Task: estimate the PBEsol on r²SCAN geometries result for the recoil ejection of SiCl from the surface of p(2×2)-reconstructed Si(100) slab (initially adsorbate-free, tilted dimers) with Cl added at a surface density of 5.1 nm⁻² (COM kick to SiCl along the outward normal, 3 Si-Si bonds to slab, group's Si at depth 1.94 Å from topmost atom, A$_{cell}$ = 1.18 nm², T = 0 K) (remark: the same calculation in r2SCAN missed its lab check on differences between elements' cohesive energies).
Answer: energy to remove a neutral SiCl fragment to infinity without any relaxation 6.04 eV